r2SCAN meta-GGA gives Na₂Cu(SO₄)₂·2H₂O(010) surface (P2₁/c, No. 14) (top layer H, then O) a H surface-atom displacement along the outward normal, referenced to the slab center of -0.02 Å. r2SCAN meta-GGA gives YPt₂In(10-10) surface (P6₃/mmc, No. 194) (top layer half a layer of In, then YPt₂) an In surface-atom displacement along the outward normal, referenced to the slab center of 0.00 Å. r2SCAN meta-GGA gives the (001) surface of RuPdAl2 (P4/mmm) (ending in half a plane of Pd over Al) a Pd surface-atom displacement along the outward normal, referenced to the slab center of -0.18 Å. r2SCAN meta-GGA predicts that the (110) surface of CoPd8 (I4/mmm) (ending in 3 Pd over CoPd2) has a Pd surface-atom displacement along the outward normal, referenced to the slab center of -0.04 Å. r2SCAN meta-GGA gives the (010) surface of Pt3Si (Pnma) (ending in Pt over PtSi) a Pt surface-atom displacement along the outward normal, referenced to the slab center of -0.18 Å. r2SCAN+rVV10 gives Bi₂ZnF₁₂(011) surface (P-1, No. 2) (top layer F, then F and F) a F surface-atom displacement along the outward normal, referenced to the slab center of 0.09 Å. r2SCAN meta-GGA predicts that Mn₅GaSe₈(110) surface (F-43m, No. 216) (top layer MnSe (out of MnSe₂), then Se (out of MnSe₂) and Mn₃GaSe₄) has a Mn surface-atom displacement along the outward normal, referenced to the slab center of -0.61 Å and a Se surface-atom displacement along the outward normal, referenced to the slab center of -0.20 Å. r2SCAN+rVV10 gives Ba₂ZnAsN(10-1) surface (P2₁/m, No. 11) (top layer As, then Ba) an As surface-atom displacement along the outward normal, referenced to the slab center of -0.38 Å. r2SCAN meta-GGA gives CrB-type strontium monosilicide(001) surface (Cmcm, No. 63) (top layer SrSi, then SrSi) a Sr surface-atom displacement along the outward normal, referenced to the slab center of 0.28 Å and a Si surface-atom displacement along the outward normal, referenced to the slab center of -0.03 Å. r2SCAN+rVV10 predicts that KSmS₂(0001) surface (R-3m, No. 166) (top layer half a layer of K, then S) has a K surface-atom displacement along the outward normal, referenced to the slab center of -0.31 Å. r2SCAN+rVV10 gives InSb₂S₄F(20-1) surface (C2/m, No. 12) (top layer S, then Sb) a S surface-atom displacement along the outward normal, referenced to the slab center of -0.01 Å. r2SCAN+rVV10 predicts that InAl₂Sb₃(010) surface (Cc, No. 9) (top layer InAlSb₂, then Al₂Sb₂) has a Sb surface-atom displacement along the outward normal, referenced to the slab center of 0.28 Å, an In surface-atom displacement along the outward normal, referenced to the slab center of -0.52 Å and an Al surface-atom displacement along the outward normal, referenced to the slab center of -0.58 Å. r2SCAN meta-GGA gives YIrIn₅(001) surface (P4/mmm, No. 123) (top layer half a layer of Ir, then 2 In) an Ir surface-atom displacement along the outward normal, referenced to the slab center of -0.92 Å. r2SCAN+rVV10 gives the (021) surface of Sr3Bi2O (Cmcm) (ending in O over Sr) an O surface-atom displacement along the outward normal, referenced to the slab center of -0.24 Å. r2SCAN+U predicts that beta-cobalt(II) sulfate(011) surface (top layer O, then half a layer of Co and O) has an O surface-atom displacement along the outward normal, referenced to the slab center of 0.06 Å. r2SCAN meta-GGA predicts that the (101) surface of Ca2GeB2O7 (P-421m) (ending in O (out of BO3) over Ca, BO2 (out of BO3) and GeO) has an O surface-atom displacement along the outward normal, referenced to the slab center of -0.23 Å.